With r2SCAN, we obtain for an O atom (bonded to 2 Ga and 1 Zn; 2.99 Å from the defect) at an O vacancy holding two H (charge 0; as two H on metals; the missing O was bonded to 2 In and 1 Ga; nearest metals Ga at 1.8 Å, In at 2.3 Å, Zn at 2.8 Å, In at 2.9 Å and Zn at 3.5 Å) in melt-quenched amorphous InGaZnO₄ (quench rate 270 K/ps) (remark: not checked against measurements; a learned potential made the glass; includes a lasting rearrangement of the glass; with the core hole its sign may differ) an initial-state oxygen 1s core-electron binding energy minus its mean value in the film without defects of 0.05 eV and an initial-state O 1s core-level shift (CLS) from the same atom's binding energy in the pristine structure of 0.02 eV.
With rev-vdW-DF2//r2SCAN+rVV10, we obtain for (cyclopentadienyl)tris(dimethylamido)hafnium adsorbed on a full inhibitor layer of 1,3-dimethylimidazol-2-ylidene (bound by IMe → C5H7N2* + ½ H2; 3.4 per nm²) on bare Cu(111) (1.48 nm² cell) (remark: not checked against measurements) a non-dissociative adsorption energy (negative if bound) of -0.70 eV.
Calculations on H interstitial in amorphous In-Zn-O (In:Zn = 1:2) (average over sites) with HSE06 (relaxed in HSE06) (remark: a learned potential made the glass; probably too shallow; leaves out levels buried in the valence band, so may be too shallow; some of its traps are shallow in r2SCAN, and may ionise in a larger cell) yield an occupied KS level of H measured from the conduction-band minimum, q = -1 of -1.64 eV.
Calculations on the reaction O-H* + CoCp2 → O-Co(C5H5)* + CpH (first ligand exchange) on hydroxylated alpha-Al₂O₃ (0001) surface with 15.3 bridging OH groups per square nanometre (in-plane supercell area 1.37 nm²) with r2SCAN+rVV10 (remark: not checked against measurements; includes a rearrangement after desorption; its electronic state is in doubt) yield an E_des of the gaseous product of -0.40 eV.
With PBEsol on r2SCAN geometries, we obtain for the recoil ejection of H from the surface of surface obtained by adding 5.1 HF units per nm² to clean Si(100) with p(2×2) dimer buckling (PKA: outermost H with 1 H–Si bond to the surface, direction: outward normal, cell: 1.18 nm², temperature: 0 K) (remark: the same calculation in r2SCAN missed its lab check on differences between elements' cohesive energies) an E_removal (neutral H to infinite separation, unrelaxed) of 3.51 eV.
With HSE06 on r2SCAN+rVV10 geometries, we obtain for monolayer WS₂ supported by a polar CuInP₂S₆ monolayer (2×2 WS₂ overlayer on the face opposite Cu of a 1×1 polar layer strained to match it, polarization directed away from the overlayer) (remark: not checked against measurements) a theoretical VBM–CBM gap of 1.3 eV.
Calculations on Pca2₁ Hf₀.₅Zr₀.₅O₂ with 12.5% Dy on cation sites, compensated by vacancies on 3.12% of O sites (fully relaxed, one Hf₁₄Zr₁₄Dy₄O₆₂ SQS, uniform shift-across (SA) switching path through Pbcm, O passing through the cation planes) with r2SCAN+rVV10 (remark: 4f levels left out) yield a volume per cation site (TS) of 33.75 Å3 and a theoretical VBM–CBM gap (at the transition state) of 3.7 eV.
Calculations on gaseous Ti(MeCp)Br3 (name: tribromo(methylcyclopentadienyl)titanium) with ωB97M-V without VV10//ωB97X-D3(BJ) (remark: not checked against measurements) yield an orientationally averaged static electronic polarizability of 24.6 Å3.
Calculations on Al at the Mo Σ3 (112) symmetric tilt GB with [1-10] tilt axis (bcc) (solute coverage of one atom per 0.73 nm²) with r2SCAN (remark: not checked against measurements) yield a ΔE_seg,FS from substitutional bulk Mo, minimum-energy site on either fracture surface, negative if bound of -0.82 eV.
With r2SCAN+rVV10, we obtain for a freestanding (111)-oriented ZrO₂ thin film 6 cation layers thick, cut from the ferroelectric orthorhombic Pca2_1 phase (polar axis [001], (1×2) surface cell of 92 Å² with 2 × (OH⁻ adsorbed on the P+ surface, H⁺ on the P− surface)) (remark: not checked against measurements; sensitive to the arrangement of H; the k-mesh can miss a band edge) a surface ionization energy at the positive end of the polarization of 6.50 eV, a VBM depth below the vacuum level of the negative polar face of 6.24 eV, a χ (P⁺ surface) of 2.30 eV, an electron affinity of the negative polar surface of 2.04 eV and a theoretical VBM–CBM gap (counting any surface states) of 4.2 eV.
Calculations on an O atom (neighbours In at 2.04 Å (which has 4 O), In at 2.07 Å (5 O), In at 2.15 Å (5 O); 2.58 Å from the defect) at an O vacancy holding one H (charge +1; as H on metal; the missing O was bonded to 3 In; nearest metals In at 2.0 Å, In at 2.3 Å, In at 2.4 Å, In at 3.1 Å and In at 3.6 Å) in non-crystalline In–Ga–Zn oxide with [In]:[Ga]:[Zn] = 10:1:1 with r2SCAN (remark: not checked against measurements; a learned potential made the glass; without the cell's charged background, about 0.2 eV higher per unit of positive charge; with the core hole its sign may differ) yield an initial-state oxygen 1s core-electron binding energy minus its mean value in the film without defects of 0.41 eV and an initial-state O 1s core-level shift (CLS) from the same atom's binding energy in the pristine structure of 0.31 eV.
With scalar-relativistic LDA, we obtain for an isolated neutral Li–Ba atom pair (lowest electronic state found, unrestricted calculation) (remark: unlike r2SCAN's) a N↑ − N↓ at 0.5 Å separation of 1 and a N↑ − N↓ at 2.4 Å separation of 1.